Within r²SCAN, β-Nb2C [P-31m] is found to have a temperature coefficient of resistivity at 300 K of 0.40 % per K, a ρ(77 K) of 4.2 μΩ-cm, a 8 nm wire resistivity at 300 K along the best of three axes of 47 μΩ-cm, a current-weighted electron mean free path at 300 K of 6.0 nm, a Drude relaxation time at 300 K of 14 fs and an electronic thermal conductivity κe at 300 K estimated using the Wiedemann-Franz law of 20 W m-1 K-1. LaMgSi2 [I41/amd] was studied in r²SCAN, where its temperature coefficient of resistivity at 300 K equals 0.38 % per K, its ρ(77 K) equals 3.6 μΩ-cm, its 8 nm wire resistivity at 300 K along the best of three axes equals 45 μΩ-cm, its current-weighted electron mean free path at 300 K equals 12 nm, its Drude relaxation time at 300 K equals 18 fs and its electronic thermal conductivity κe at 300 K estimated using the Wiedemann-Franz law equals 26 W m-1 K-1. Within r²SCAN, Zr2GaGe3 [Amm2] is found to have a temperature coefficient of resistivity at 300 K of 0.37 % per K, a ρ(77 K) of 2.9 μΩ-cm, a 8 nm wire resistivity at 300 K along the best of three axes of 28 μΩ-cm, a current-weighted electron mean free path at 300 K of 11 nm, a Drude relaxation time at 300 K of 15 fs and an electronic thermal conductivity κe at 300 K estimated using the Wiedemann-Franz law of 35 W m-1 K-1. LaBiS [P4/nmm] was studied in PBEsol with spin–orbit coupling, where its temperature coefficient of resistivity at 300 K equals 0.35 % per K, its ρ(77 K) equals 2.7 μΩ-cm, its 8 nm wire resistivity at 300 K along the best of three axes equals 44 μΩ-cm, its current-weighted electron mean free path at 300 K equals 23 nm, its Drude relaxation time at 300 K equals 21 fs and its electronic thermal conductivity κe at 300 K estimated using the Wiedemann-Franz law equals 53 W m-1 K-1. BaIn [Cmcm] was studied in r²SCAN, where its temperature coefficient of resistivity at 300 K equals 0.34 % per K, its ρ(77 K) equals 15 μΩ-cm, its 8 nm wire resistivity at 300 K along the best of three axes equals 110 μΩ-cm, its current-weighted electron mean free path at 300 K equals 11 nm, its Drude relaxation time at 300 K equals 18 fs and its electronic thermal conductivity κe at 300 K estimated using the Wiedemann-Franz law equals 11 W m-1 K-1. Within r²SCAN, RhCu8 [I4/mmm] is found to have a temperature coefficient of resistivity at 300 K of 0.36 % per K, a ρ(77 K) of 0.68 μΩ-cm, a 8 nm wire resistivity at 300 K along the best of three axes of 11 μΩ-cm, a current-weighted electron mean free path at 300 K of 21 nm, a Drude relaxation time at 300 K of 31 fs and an electronic thermal conductivity κe at 300 K estimated using the Wiedemann-Franz law of 160 W m-1 K-1. Within PBEsol with spin–orbit coupling, tetragonal Ge1 Hf1 Se1 [P4/nmm, no. 129] is found to have a temperature coefficient of resistivity at 300 K of 0.37 % per K, a ρ(77 K) of 3.7 μΩ-cm, a 8 nm wire resistivity at 300 K along the best of three axes of 69 μΩ-cm, a current-weighted electron mean free path at 300 K of 19 nm, a Drude relaxation time at 300 K of 31 fs and an electronic thermal conductivity κe at 300 K estimated using the Wiedemann-Franz law of 28 W m-1 K-1. Within r²SCAN, tetragonal Bi4 Sc5 Te1 [I4/m, no. 87] is found to have a temperature coefficient of resistivity at 300 K of 0.36 % per K, a ρ(77 K) of 3.7 μΩ-cm, a 8 nm wire resistivity at 300 K along the best of three axes of 45 μΩ-cm, a current-weighted electron mean free path at 300 K of 13 nm, a Drude relaxation time at 300 K of 22 fs and an electronic thermal conductivity κe at 300 K estimated using the Wiedemann-Franz law of 30 W m-1 K-1. Within r²SCAN, Y2Sc2O [P4/mmm] is found to have a temperature coefficient of resistivity at 300 K of 0.36 % per K, a ρ(77 K) of 10 μΩ-cm, a 8 nm wire resistivity at 300 K along the best of three axes of 57 μΩ-cm, a current-weighted electron mean free path at 300 K of 2.7 nm, a Drude relaxation time at 300 K of 7.3 fs and an electronic thermal conductivity κe at 300 K estimated using the Wiedemann-Franz law of 12 W m-1 K-1. hexagonal Au2 Ba1 [P6/mmm, no. 191] was studied in PBEsol with spin–orbit coupling, where its temperature coefficient of resistivity at 300 K equals 0.34 % per K, its ρ(77 K) equals 4.6 μΩ-cm, its 8 nm wire resistivity at 300 K along the best of three axes equals 32 μΩ-cm, its current-weighted electron mean free path at 300 K equals 12 nm, its Drude relaxation time at 300 K equals 14 fs and its electronic thermal conductivity κe at 300 K estimated using the Wiedemann-Franz law equals 37 W m-1 K-1. Within r²SCAN, Sc2Zn5Al [Amm2] is found to have a temperature coefficient of resistivity at 300 K of 0.36 % per K, a ρ(77 K) of 3.4 μΩ-cm, a 8 nm wire resistivity at 300 K along the best of three axes of 33 μΩ-cm, a current-weighted electron mean free path at 300 K of 7.4 nm, a Drude relaxation time at 300 K of 11 fs and an electronic thermal conductivity κe at 300 K estimated using the Wiedemann-Franz law of 34 W m-1 K-1. ZrZnGaAl [Pmmm] was studied in r²SCAN, where its temperature coefficient of resistivity at 300 K equals 0.38 % per K, its ρ(77 K) equals 0.87 μΩ-cm, its 8 nm wire resistivity at 300 K along the best of three axes equals 27 μΩ-cm, its current-weighted electron mean free path at 300 K equals 22 nm, its Drude relaxation time at 300 K equals 21 fs and its electronic thermal conductivity κe at 300 K estimated using the Wiedemann-Franz law equals 100 W m-1 K-1.